DFT results

DFT-r2SCAN run on Zn3ScN3 (Pnma) finished: density = 5.77 g/cc, ΔE vs. competing phases = 109 meV per atom, atomisation energy per atom = 3.79 eV/atom
DFT-r2SCAN run on ScSi3N5 (Pnma) finished: heat of formation = -1.4 eV/atom